compound  symmetry  case  method  result
Al4SbAs3  P-43m  -  GGA-PBE  volume 25 Å3/atom
ceria (CeO2)  -  -1% strain applied along the [110] axis  PET-OMat-S (machine-learned potential)  lowest Γ-point phonon frequency excluding acoustic modes (imaginary reported as negative) 260.2 cm⁻¹